First-principles data

| Compound | Symmetry | Case | Functional | Remark | Result |
|---|---|---|---|---|---|
| MgScPt | No. 157 | Cd_{Mg} center, 1 in 9 | r2SCAN | - | DOS near EF (about ±0.4 eV) 0.701 states/eV per atom |
| VRu₂Si | No. 123 | Ta_{V} center, 1 in 8 | r2SCAN | - | DOS near EF (about ±0.4 eV) 0.568 states/eV per atom; near-EF spin polarization 73.79 %; maximum spin magnetic moment on a single atom 1.283 Bohr magnetons |
| Nb₃In | No. 123 | - | r2SCAN | - | DOS near EF (about ±0.4 eV) 0.614 states/eV per atom |
| ordered Sc₃Hf₀.₅Zr₀.₅O | No. 8 | - | PBEsol | - | DOS near EF (about ±0.4 eV) 1.045 states/eV per atom; shear modulus (VRH average) 51.00 GPa; Hill Young's modulus EH 129.3 GPa; highest zone-center phonon frequency of the computed cell 472.7 1/cm; mixing energy relative to Sc₃ZrO and Sc₃HfO in the Cm structure -0.711 meV per atom; ν_VRH 0.267 |
| Ta₂Mo₂CN₃ | No. 156 | W_{Mo} center (next to 3 C and 3 N), 12.5% W | r2SCAN | doubtful: the cells may differ in a second way, such as a distortion that only some of them made, so their differences needn't come from the stated change | DOS near EF (about ±0.4 eV) 0.306 states/eV per atom |
| SrYCr₂O₈ | No. 119 | - | PBEsol | - | DOS near EF (about ±0.4 eV) 0.466 states/eV per atom; near-EF spin polarization 57.19 %; maximum spin magnetic moment on a single atom 0.347 Bohr magnetons |
| Mg₂RhAu | No. 225 | Rh_{Au}⁰ center, 32-atom cell | HSE06 | - | DOS near EF (about ±0.4 eV) 0.254 states/eV per atom |
| YIrInGa₄ | No. 123 | - | r2SCAN+D3(BJ)+SOC | - | DOS near EF (about ±0.4 eV) 0.280 states/eV per atom |
| HfTi₅CuTe₂ | No. 38 | - | PBEsol | - | DOS near EF (about ±0.4 eV) 0.846 states/eV per atom; mixing energy relative to Hf₆CuTe₂ and Ti₆CuTe₂ in the P-62m structure 23.94 meV per atom |
| BaSnOsO₆ | No. 5 | - | LDA | - | DOS near EF (about ±0.4 eV) 0.666 states/eV per atom |
| Hf₃S₅Te | No. 156 | - | LDA | doubtful | DOS near EF (about ±0.4 eV) 0.198 states/eV per atom |
| Mg₃Y₃ZnSi₂ | No. 189 | - | r2SCAN+SOC | - | DOS near EF (about ±0.4 eV) 0.421 states/eV per atom |
| CrPdAu2 | P4/mmm | - | LDA | - | DOS near EF (about ±0.4 eV) 0.695 states/eV per atom; near-EF spin polarization 79.10 %; maximum spin magnetic moment on a single atom 3.538 Bohr magnetons |
| La₂Zn₃AlGe₄ | No. 115 | - | r2SCAN | doubtful | DOS near EF (about ±0.4 eV) 0.322 states/eV per atom |
| Pd₁₂AuBi₃ | No. 123 | - | r2SCAN | - | DOS near EF (about ±0.4 eV) 0.472 states/eV per atom |
| Ba₂AuCuAs₂ | No. 187 | - | LDA | - | DOS near EF (about ±0.4 eV) 0.183 states/eV per atom |
| famatinite-type Cu₃SbSe₄ | - | In_{Sb} center, 1 in 4 | TM | - | DOS near EF (about ±0.4 eV) 0.419 states/eV per atom |
| Ti₃Mo₂Al₂C₃ | No. 160 | V_{Al}⁰ center (next to 6 Al and 6 Ti), 40-atom cell | GAM | - | DOS near EF (about ±0.4 eV) 0.558 states/eV per atom |
| Hf₂RuSi₂ | No. 12 | - | HSE06 | - | DOS near EF (about ±0.4 eV) 0.325 states/eV per atom |
| MgNi₃ | No. 115 | Mg_{Ni}⁰ center (16-fold site), 24-atom cell | MS-B86bl | - | DOS near EF (about ±0.4 eV) 0.923 states/eV per atom |
| Rb₂OsF₆ | No. 225 | Fᵢ⁰ center, 36-atom cell | OFR2 | - | DOS near EF (about ±0.4 eV) 0.365 states/eV per atom; near-EF spin polarization -85.12 %; total spin moment ms of the cell 7 Bohr magnetons; maximum spin magnetic moment on a single atom 1.686 Bohr magnetons |
| Sn₂Ge₇C₃ | No. 8 | - | HSE06 | - | DOS near EF (about ±0.4 eV) 0.029 states/eV per atom |
| Hf2WGa2 | P4/mbm | neutral W-on-Hf antisite, 30-atom cell | r2SCAN+rVV10 | - | DOS near EF (about ±0.4 eV) 0.453 states/eV per atom |
| TiCoAgAl | P4mm | - | mBEEF | - | DOS near EF (about ±0.4 eV) 0.844 states/eV per atom |